Compound & Space group & Case & Theory & Remark & Result \\
\hline
trigonal RbAgPtF$_{6}$ & P312 & point defect Ag$_{\mathrm{i}}^{0}$, 27 atoms per supercell, pure elements as reference & DFT-LDA & doubtful: it relaxed to a cell whose proportions differ from the given one's by over 8% & defect formation energy 1.48 eV \\
orthorhombic ScTi$_{7}$Ni$_{4}$ & Imma & middle one of the dopant pairs & r²SCAN & - & density of states within about 0.4 eV of the Fermi level 1.075 states/eV per atom; interaction energy of the pair (negative for attraction) 0.053 eV \\